Simulation summary

rhombohedral aluminum fluoride, Ru_{i}, at the chemical-potential limit giving the lowest formation energy, Δμ(Ru) = 0 eV (elemental reference) by r2SCAN with HSE06 band edges (remark: a lower state may be missing; not checked against measurements) → formation energy with Fermi level at valence band top (charge +1) 1.03 eV, formation energy with Fermi level at valence band top (charge 0) 9.04 eV, formation energy with Fermi level at valence band top (charge -1) 17.49 eV, formation energy with Fermi level at valence band top (charge -2) 27.37 eV, formation energy with Fermi level in mid gap 6.29 eV
hexagonal cadmium sulfide, Ru_{i}, at the chemical-potential limit giving the lowest formation energy, Δμ(Ru) = 0 eV (elemental reference) by r2SCAN+rVV10 with HSE06 band edges (remark: a lower state may be missing; not checked against measurements) → formation energy with Fermi level at valence band top (charge +2) 0.81 eV, formation energy with Fermi level at valence band top (charge +1) 2.11 eV, formation energy with Fermi level at valence band top (charge 0) 3.86 eV, formation energy with Fermi level at valence band top (charge -1) 6.63 eV, formation energy with Fermi level in mid gap 3.04 eV
monoclinic HfO2 (space group P21/c), interstitial Au, in the growth that favours it most, with chemical potentials relative to the elements of 0 eV for Au by r2SCAN with HSE06 band edges (remark: a lower state may be missing; not checked against measurements) → formation energy with Fermi level at valence band top (charge +2) 0.93 eV, formation energy with Fermi level at valence band top (charge +1) 3.01 eV, formation energy with Fermi level at valence band top (charge 0) 6.87 eV, formation energy with Fermi level at valence band top (charge -1) 10.36 eV, formation energy with Fermi level in mid gap 5.85 eV
polar orthorhombic zirconia, Au_{i}, atoms exchanged with reservoirs of the pure elements by hybrid DFT (HSE06) (remark: a lower state may be missing; the guest may have taken a host atom's site; not checked against measurements) → formation energy with Fermi level at valence band top (charge -1) 10.88 eV
fluorite calcium fluoride, Ge_{Ca}, optimal growth conditions for doping, Ge at 0 eV and Ca at -5.87 eV on a chemical-potential scale where the pure elements are 0 by r2SCAN with HSE06 band edges (remark: not checked against measurements) → formation energy with Fermi level at valence band top (charge +2) -6.74 eV, formation energy with Fermi level at valence band top (charge +1) -2.15 eV, formation energy with Fermi level at valence band top (charge 0) 1.06 eV, formation energy with Fermi level at valence band top (charge -1) 9.05 eV, formation energy with Fermi level at valence band top (charge -2) 17.20 eV, formation energy with Fermi level in mid gap 1.06 eV
hexagonal La2O3 (space group P-3m1), C on O's site, on the 1a site with 6 La + 6 O neighbours at a mean 2.94 Å, with the pure elements as reservoirs by hybrid DFT (HSE06) (remark: not checked against measurements) → formation energy with Fermi level at valence band top (charge -1) 11.30 eV, formation energy with Fermi level at valence band top (charge -2) 14.93 eV
tetragonal lead titanate, Zn_{Pb}, optimal growth conditions for doping, Zn at -2.18 eV and Pb at -1.57 eV on a chemical-potential scale where the pure elements are 0 by r2SCAN with HSE06 band edges (remark: not checked against measurements) → formation energy with Fermi level at valence band top (charge +1) 1.07 eV, formation energy with Fermi level at valence band top (charge 0) 1.21 eV, formation energy with Fermi level at valence band top (charge -2) 7.45 eV, formation energy with Fermi level in mid gap 1.21 eV
zinc-blende Ge0.5Si0.5, La_{Ge}, optimal growth conditions for doping, La at -2.26 eV and Ge at 0 eV on a chemical-potential scale where the pure elements are 0 by r2SCAN with HSE06 band edges (remark: not converged with the cell's size; the defect may not keep this charge in a larger cell; not checked against measurements) → formation energy with Fermi level at valence band top (charge -2) 6.79 eV
zinc oxide (ZnO), B_{O}, optimal growth conditions for doping, B at -1.73 eV and O at -3.28 eV on a chemical-potential scale where the pure elements are 0 by r2SCAN with HSE06 band edges (remark: not checked against measurements) → formation energy with Fermi level at valence band top (charge +3) -2.44 eV
ordered In0.125Al0.875N (space group Cm), P_{N}, ordered alloy, substitution at a 2a site surrounded by 4 aluminum atoms on average 1.94 Å away, with phosphorus and nitrogen chemical potentials of -1.29 and -0.2 eV referenced to the pure elements by r2SCAN with HSE06 band edges (remark: an unsure finite-size correction; not checked against measurements) → formation energy with Fermi level at valence band top (charge +6) 2.18 eV, formation energy with Fermi level at valence band top (charge +3) 2.62 eV
ordered Ga0.125Al0.875N (space group Cm), Fe_{i}, atomically ordered alloy, growth limit most favourable to defect formation, iron chemical potential of -0.09 eV measured from the element by r2SCAN with HSE06 band edges (remark: a lower state may be missing; not checked against measurements) → formation energy with Fermi level at valence band top (charge +2) 0.91 eV, formation energy with Fermi level at valence band top (charge +1) 3.24 eV, formation energy with Fermi level at valence band top (charge 0) 6.84 eV, formation energy with Fermi level at valence band top (charge -1) 11.84 eV, formation energy with Fermi level at valence band top (charge -2) 17.30 eV, formation energy with Fermi level in mid gap 5.85 eV
C-type dysprosium oxide, Ta_{Dy}, Wyckoff position 24d, 6-fold coordinated by O, mean distance 2.28 Å, chemical potentials at the lowest formation energy: Δμ(Ta) = 0 eV, Δμ(Dy) = -2.35 eV (referenced to the elements) by r2SCAN with HSE06 band edges (remark: the guest's 4f shell is frozen; not checked against measurements) → formation energy with Fermi level at valence band top (charge +2) -7.26 eV, formation energy with Fermi level at valence band top (charge +1) -2.65 eV, formation energy with Fermi level at valence band top (charge 0) 1.97 eV, formation energy with Fermi level at valence band top (charge -1) 7.10 eV, formation energy with Fermi level at valence band top (charge -2) 12.77 eV, formation energy with Fermi level in mid gap -1.81 eV